SCAN predicts that SrVS3 (space group Pm-3m) (on the lattice of SrSiS3) has a magnetic moment per atom of 0.21 μB per atom.
HSE12s gives triclinic C10H24Cu2N4O8 (space group P-1, #2) (under an applied pressure of 8 GPa) (remark: not the ground state) a calculated energy band gap of 4.13 eV.
LAK gives SrZrO3 (space group R-3c) a calculated energy band gap of 4.39 eV.
PBEsol gives trigonal Mn5HgS4Se2 (space group P3m1, #156) (constrained to the Cd5HgS4Se2 lattice) a magnetic moment per atom of 2.08 μB per atom.
vdW-DF3-opt2 gives rhombohedral GeSi7 (space group R-3m, #166) (+0.8% biaxial strain parallel to (0001)) an electronic density of states near the Fermi level (within about 0.2 eV) of 0.460 states/eV per atom, a strain energy of 1.297 meV/atom and an average of the two in-plane principal stresses (tension taken as positive) of 1.170 GPa.
HSE06 gives monoclinic C5FeSe5 (space group C2/c, #15) a calculated minimum direct band gap of 2.454 eV and a harmonic average of the effective mass of holes over crystal directions of 1.122 m_e.
PBE0 gives monoclinic IrInS4 (space group P2/m, #10) a calculated minimum direct band gap of 2.567 eV.
PBEsol gives trigonal Mo2TiSi2C5 (space group P3m1, #156) an average volume per atom of 11.8 Å³/atom.
r2SCAN gives RbNiO6I (space group P312) (at 6 GPa) (remark: doubtful: two programs disagree under PBEsol) a me* of 2.71 m_e.
PBEsol gives rhombohedral La2MnFeO6 (space group R-3, #148) a power reflection coefficient at 589 nm of 25.25 %, an index of refraction at 589 nm of 1.771, a 589 nm extinction coefficient of 1.341, an index of refraction at 193 nm of 2.120 and a 193 nm extinction coefficient of 1.145.
OFR2 gives tetragonal ZrCo2Ge3 (space group I4/mmm, #139) an electronic density of states near the Fermi level (within about 0.4 eV) of 0.616 states/eV per atom.
PBEsol predicts that In3GaAl2Sb6 (space group C222) has a calculated energy band gap of 0.20 eV.